Computed values

DFT (r2SCAN) run on Cr₂Pd₉Cu in No. 123 finished: shear modulus μ = 56.3 GPa, Young's modulus = 152 GPa, negative ratio of transverse to axial strain = 0.35, ρ_calc = 10.7 g/cm^3, bulk modulus of elasticity = 171 GPa, universal anisotropic index = 1.1
r2SCAN+rVV10 run on CdIn₂Cl₄ in No. 55 finished: effective electron mass in the c direction = 0.22 m0, electron effective mass along [100] = 1.1 m0, electron effective mass along [010] = 2.3 m0
r2SCAN+U+rVV10 run on Rb2MnHCl6 in I4/mmm finished: ΔE_hull = 28 meV per atom, ρ_calc = 2.98 g/cm^3
DFT (r2SCAN) run on Sc₅Ru₄Ga in No. 123 finished: electronic DOS at the Fermi energy = 0.56 per eV per atom
r2SCAN+rVV10 run on Ag₂MnSbSe₄ in No. 31 finished: Fermi-level density of states g(E_F) in the presence of SOC = 0.16 per eV per atom
hybrid DFT (HSE06) run on ErVF6 in Fm-3m (remark: 4f levels left out) finished: calculated minimum direct band gap = 3.72 eV
r2SCAN with spin–orbit coupling run on KNaLa2Br8 in P2/m finished: valence-band spin splitting = 0.00 meV, valence-band spin-splitting constant = 0.00 eV Å, CB spin splitting = 0.00 meV, CB spin-splitting coefficient α = 0.00 eV Å
DFT (r2SCAN) run on Mg₄P₂O in No. 139 finished: bulk modulus = 91 GPa